According to DFT-r2SCAN, an O vacancy near the interface of amorphous HfO2 on amorphous InGaZn4O7 (1.8 Å into the amorphous InGaZn4O7 from interface 1) (remark: one site in one model; one charge is only metastable; the glass itself may hold the carrier; a lower structure may be missing; the same calculation in HSE06 missed its lab check) has a (+2/0) charge transition level above the VBM of amorphous InGaZn$_{4}$O$_{7}$ of 2.13 eV.